DFT results

Compound  System  Method  Remark  Result
SiO2/Si(001) stack (structure 3)  O atom (bonded to 2 Si at 1.63 to 1.65 Å with an angle of 129°; 1.6 Å from the defect's centre; 0.4 Å into the amorphous SiO2 from the interface) at a regular Si-Si bond with added 2 H (charge 0; 0.6 Å into the Si from the interface) in a stack  PBEsol ΔSCF on HSE06 geometries  atoms' shifts narrowly missed their lab check; one small model of the interface; atoms move off their sites; a lower structure may be missing  O 1s chemical shift relative to the same atom in the absence of the defect -0.02 eV; initial-state part of the defect-induced O 1s BE shift (same atom, with vs. without the defect) -0.15 eV; final-state contribution to the O 1s core-level shift relative to the same atom without the defect 0.13 eV
(0001) face of ruthenium with 25% of its hcp hollows filled by oxygen in a 2×2 superstructure  O atom (in C9H9O3Ru; bonded to C, and to Ru of the surface; one of 2 alike) of the adsorbed product of the step Ru(dmbd)(CO)3 → C9H9O3Ru* + H* (Ru(dmbd)(CO)3 dissociates at a C-H bond of one of the diene's methyls; dmbd = 2,3-dimethylbutadiene), coverage 0.99 per nm²  PBEsol ΔSCF on r²SCAN+rVV10 geometries  not checked against measurements; the product may have lower forms  ΔBE(O 1s) vs. O bonded to C in Ru(dmbd)(CO)3(g) (adsorbate-free surface work function added) -2.74 eV
amorphous mixed oxide of indium, gallium and zinc in the atomic proportions 2:2:1  O atom (neighbours Ga at 1.84 Å (which has 4 O), In at 2.17 Å (6 O), In at 2.22 Å (6 O)), defect-free, quenched sample 3  HSE06 ΔSCF on r²SCAN geometries  not checked against measurements; a learned potential made the glass  O 1s core-level binding energy shift relative to the O average in the defect-free film -0.19 eV
indium gallium oxide (amorphous, 3 In per 1 Ga)  O atom (neighbours Ga at 1.84 Å (which has 4 O), In at 2.09 Å (6 O), In at 2.13 Å (5 O); 2.52 Å from the defect) at an O vacancy holding one H (charge +1; as H on metal; the missing O was bonded to 1 In and 2 Ga; nearest metals Ga at 1.7 Å, In at 2.2 Å, Ga at 2.4 Å, Ga at 2.7 Å and Ga at 3.5 Å)  LAK ΔSCF on r²SCAN geometries  not checked against measurements; a learned potential made the glass; without the cell's charged background, about 0.2 eV higher per unit of positive charge  O 1s core-level binding energy shift relative to the O average in the defect-free film -0.57 eV
a-Al2O3 (7.2 F/nm²)  O atom (bonded to H and C; donating an H bond to F) of intact adsorbed HCOOH, coverage 0.90 per nm²  HSE06 ΔSCF on r²SCAN+rVV10 geometries  not checked against measurements; one small patch, and a learned potential made the glass; the surface is metastable, as it has a lower form; less sure, as electrons probably drifted into a level that the hole pulls down  O 1s core-level shift with respect to the O atom bound to H and C in gaseous HCOOH 0.70 eV
bare monoclinic HfO2(-111)  O atom (bonded to C, and to Hf of the surface; one of 2 alike) of intact adsorbed CO2, coverage 0.76 per nm²  HSE06 ΔSCF on r²SCAN+rVV10 geometries  not checked against measurements  O 1s core-level shift with respect to C-bound O in gaseous CO2 -4.69 eV
cubic yttrium sesquioxide  Si at the Y position, charge -1, on the Y site with 6 O at 2.25 to 2.33 Å, atom: O with 1 Si at 1.70 Å and 3 Y at 2.40 to 2.47 Å, 1.7 Å from the defect  PBEsol ΔSCF on r²SCAN geometries  such values missed their lab check  O 1s core-level shift (CLS) referenced to the ideal bulk crystal 0.66 eV
amorphous mixed oxide of indium, gallium and zinc in the atomic proportions 1:2:1  O atom (of a hydroxyl; neighbours Ga at 1.95 Å (which has 3 O), In at 2.14 Å (6 O); H at 1.008 Å; 1.01 Å from the defect) at interstitial H (charge -1; as a hydroxyl; nearest metals Ga at 2.4 Å, In at 2.5 Å, Ga at 2.8 Å, Ga at 2.9 Å and In at 3.0 Å)  r²SCAN ΔSCF  a learned potential made the glass; it may ionize in a larger cell; metals trap two of the electrons, and in HSE06 such forms are almost never as stable as charge +1; includes a lasting rearrangement of the glass; without the cell's charged background, about 0.2 eV higher per unit of positive charge  O 1s core-level binding energy shift relative to the O average in the defect-free film 0.71 eV
amorphous Ga2O3  O atom (of a hydroxyl; neighbours Ga at 1.94 Å (which has 5 O); H at 0.971 Å; 0.97 Å from the defect) at interstitial H (charge -1; as a hydroxyl; nearest metals Ga at 2.6 Å, Ga at 2.6 Å, Ga at 2.8 Å, Ga at 2.9 Å and Ga at 3.1 Å)  r²SCAN ΔSCF  a learned potential made the glass; metals trap two of the electrons, and in HSE06 such forms are almost never as stable as charge +1; includes a lasting rearrangement of the glass; without the cell's charged background, about 0.2 eV higher per unit of positive charge  O 1s core-level binding energy shift relative to the O average in the defect-free film 0.38 eV
underdense amorphous InGaZnO4 of density 4.75 g/cm³  O atom (of a hydroxyl; neighbours Ga at 1.93 Å (which has 4 O), Zn at 2.18 Å (4 O); H at 0.975 Å; 0.98 Å from the defect) at interstitial H (charge +1; as a hydroxyl; nearest metals Ga at 2.4 Å, Zn at 2.5 Å, Zn at 2.7 Å, Zn at 2.7 Å and Zn at 3.2 Å)  r²SCAN ΔSCF  a learned potential made the glass; without the cell's charged background, about 0.2 eV higher per unit of positive charge  O 1s core-level binding energy shift relative to the O average in the defect-free film 1.70 eV
m-HfO2(010) with TiN(001) top and bottom electrodes and 3.7 additional O atoms per nm²  O atom (bonded to 1 Al at 1.84 Å and 2 Hf at 2.04 to 2.22 Å; bonded to the added Al; 2.0 Å into the monoclinic HfO2(010) from the electrode's outer plane) at Al on Ti's site (in the electrode's outer plane) in a stack  r²SCAN ΔSCF  atoms' shifts narrowly missed their lab check; one small model of the interface; the shift's zero is unsure by a few tenths of an eV  O 1s binding energy shift referenced to the average in defect-free monoclinic HfO2(010) at 3–5.5 Å from the metal -0.20 eV
pristine Mo(110)  O atom (in CH3O; bonded to C, and to 3 Mo of the surface) of reacted Si(nPr)(OMe)3 (split into C5H13O2Si (on Mo) and CH3O (on Mo)), coverage 0.65 per nm²  PBEsol ΔSCF on r²SCAN+rVV10 geometries  not checked against measurements; other products may be lower  core-level O 1s binding-energy shift (relative to O bonded to C and Si in gaseous Si(nPr)(OMe)3, after adding the adsorbate-free surface's work function) -0.83 eV
Al2O3/cation-terminated In0.5Ga0.5As(001)  O atom (bonded to 3 Al at 1.72 to 1.86 Å; 1.7 Å into the amorphous Al2O3 from the interface) in a stack  PBEsol ΔSCF on HSE06 geometries  atoms' shifts narrowly missed their lab check; one small model of the interface; the alloy is an ordered stand-in  O 1s core-electron binding energy shift (ΔCEBE), with the a-Al2O3 interior average set to zero -1.09 eV; initial-state contribution to the O 1s core-level shift relative to the mean line inside the amorphous Al2O3 -0.90 eV; ΔBE(O 1s) from final-state screening (vs. a-Al2O3 interior average) -0.19 eV
Al-doped HfO2/SiO2 gate stack on Si(001)  O atom (bonded to 2 Si at 1.62 to 1.63 Å with an angle of 143°; 3.3 Å from the defect's centre; 1.0 Å into the amorphous SiO2 from the Si/SiO2 interface at the channel's lower face) at a Si dangling bond (backed by three Si) (charge +1; 1.0 Å into the Si from the Si/SiO2 interface at the channel's lower face) in a stack  HSE06 ΔSCF  atoms' shifts narrowly missed their lab check; one small model of the interface  O 1s core-electron binding energy (CEBE) minus its mean inside the amorphous SiO2 on the channel's top face without the defect -0.38 eV
clean NiSi(010) surface (indexed in Pnma with b as the shortest axis)  O atom (in OH; bonded to H, and to Si of the surface; donating an H bond to O) of reacted H2O2 (split into 2 × OH (on Si)), coverage 0.89 per nm²  RPBE ΔSCF on r²SCAN+rVV10 geometries  not checked against measurements; the thin slab distorts; the surface is metastable, as it has a lower form; other products may be lower  ΔBE(O 1s) vs. O bonded to H and O in H2O2(g), adsorbate-free work function added -5.16 eV
amorphous mixed oxide of indium, gallium and zinc in the atomic proportions 3:1:1  O atom (of a hydroxyl; neighbours Ga at 2.03 Å (which has 6 O), In at 2.18 Å (4 O), In at 2.22 Å (6 O); H at 0.971 Å; 0.97 Å from the defect) at interstitial H (charge -1; as a hydroxyl; nearest metals Ga at 2.3 Å, In at 2.5 Å, In at 2.5 Å, In at 2.8 Å and Ga at 2.9 Å)  r²SCAN ΔSCF  a learned potential made the glass; it may ionize in a larger cell; metals trap two of the electrons, and in HSE06 such forms are almost never as stable as charge +1; includes a lasting rearrangement of the glass; without the cell's charged background, about 0.2 eV higher per unit of positive charge  O 1s core-level binding energy shift relative to the O average in the defect-free film 1.46 eV
non-crystalline In2O3  O atom (neighbours In at 2.09 Å (which has 6 O), In at 2.14 Å (5 O), In at 2.17 Å (6 O), In at 2.20 Å (5 O); 3.01 Å from the defect) at an O vacancy (charge 0; the missing O was bonded to 4 In; nearest metals In at 1.6 Å, In at 1.8 Å, In at 2.2 Å, In at 2.5 Å and In at 3.6 Å)  LAK ΔSCF on r²SCAN geometries  not checked against measurements; a learned potential made the glass  O 1s core-level binding energy shift relative to the O average in the defect-free film -0.20 eV
pristine Al(111)  O atom (in Cl2MoO2; bonded to Mo, and to 3 Al of the surface; one of 2 alike) of reacted MoO2Cl2 (split into ClMo (on Al), 2 × O (on Al) and Cl (on Al)), coverage 0.91 per nm²  PBEsol ΔSCF on r²SCAN+rVV10 geometries  not checked against measurements; other products may be lower  O 1s BE shift (after adding the work function of the surface without adsorbates, reference: O attached to Mo in MoO2Cl2 vapor) -3.00 eV
HfO2/SiO2 on Si0.75Ge0.25(001) pseudomorphically strained to Si  O atom (bonded to 2 Si at 1.62 to 1.69 Å with an angle of 140°; 3.4 Å from the defect's centre; 1.0 Å into the amorphous SiO2 from the Si0.75Ge0.25/SiO2 interface at the channel's upper face) at a Si dangling bond (backed by two Si and one Ge) (charge -1; 0.1 Å into the Si0.75Ge0.25 from the Si0.75Ge0.25/SiO2 interface at the channel's upper face) in a stack  r²SCAN ΔSCF on HSE06 geometries  atoms' shifts narrowly missed their lab check; one small model of the interface; the alloy is an ordered stand-in  O 1s chemical shift relative to the same atom in the absence of the defect -0.51 eV
pristine Cu(111)  O atom (bonded to H and C, and to Cu of the surface) of intact adsorbed EtOH, coverage 1.14 per nm²  PBEsol ΔSCF on r²SCAN+rVV10 geometries  not checked against measurements  core-level O 1s binding-energy shift (relative to O bonded to H and C in gaseous EtOH, after adding the adsorbate-free surface's work function) -0.87 eV
monoclinic-phase (001) HfO2 on top of a-SiO2  O atom (bonded to 1 Si at 1.71 Å and 2 Hf at 2.07 to 2.16 Å; 3.0 Å from the defect's centre; 0.2 Å into the monoclinic HfO2 from the interface) at interstitial H (charge +1; 2.2 Å into the amorphous SiO2 from the interface) in a stack  r²SCAN ΔSCF on HSE06 geometries  atoms' shifts narrowly missed their lab check; one small model of the interface; includes a wider rearrangement of the stack  O 1s chemical shift relative to the same atom in the absence of the defect 2.07 eV
Ru(0001)/amorphous Al2O3/Ru(0001) stack  O atom (bonded to 1 Al at 1.75 Å and 3 Ru at 2.07 to 2.23 Å; 1.5 Å outside the electrode's outer plane) in a stack  r²SCAN ΔSCF  atoms' shifts narrowly missed their lab check; one small model of the interface; the stack has a lower, rebuilt form; the shift's zero is unsure by a few tenths of an eV  core-level shift (CLS) of O 1s from its mean binding energy in amorphous Al2O3 between 3 and 5.5 Å from the metal -0.89 eV
Hf0.5Zr0.5O2/SiO2 on Si(001)  O atom (bonded to 1 Si at 1.57 Å and 1 Zr at 2.01 Å with an angle of 125°; 0.2 Å into the amorphous Hf0.5Zr0.5O2 from the SiO2/Hf0.5Zr0.5O2 interface nearest the channel's upper face) in a stack  HSE06 ΔSCF  atoms' shifts narrowly missed their lab check; one small model of the interface; includes this model's interface dipole  O 1s CLS (ref. mean BE inside a-SiO2 on the upper channel surface) -1.64 eV
a-Al2O3/a-In3GaZn2O8 stack  O atom (bonded to 3 Al at 1.79 to 1.82 Å; 5.3 Å into the amorphous Al2O3 from the interface) in a stack  PBEsol ΔSCF on HSE06 geometries  atoms' shifts narrowly missed their lab check; one small model of the interface; includes this model's interface dipole  O 1s core-electron binding energy shift (ΔCEBE), with the a-In3GaZn2O8 interior average set to zero 0.96 eV; initial-state contribution to the O 1s core-level shift relative to the mean line inside the amorphous In3GaZn2O8 -0.51 eV; ΔBE(O 1s) from final-state screening (vs. a-In3GaZn2O8 interior average) 1.47 eV